Task: estimate the r²SCAN result for Cs2BaP2O7 [P21/c].
Answer: Vzz(Ba) 4.36 ×10²¹ V/m², electric field gradient asymmetry η at the barium nucleus 0.49, absolute value of eQV_zz/h at the barium nucleus 24.9 MHz and highest Ba NQR frequency 13.0 MHz

Task: estimate the r²SCAN result for Y3Co6Ga2 [Im-3m, no. 229].
Answer: Vzz(Y) 4.60 ×10²¹ V/m², electric field gradient asymmetry η at the yttrium nucleus 0.00, Vzz(Co) 1.10 ×10²¹ V/m², electric field gradient asymmetry η at the cobalt nucleus 0.79, absolute value of eQV_zz/h at the cobalt nucleus 11.1 MHz and highest Co NQR frequency 2.23 MHz